Simulation summary

CdHgSSe (space group Ima2) was studied in r2SCAN meta-GGA, where its d_max from Hg to its first coordination shell equals 2.665 Å.
Within HSE06 hybrid DFT, MgZn3Hg2Te6 (space group #5) ((001)-plane biaxial strain: +0.8%) is found to have a d_max from Hg to its first coordination shell of 2.841 Å and a strain perpendicular to the (001) plane of -0.968 %.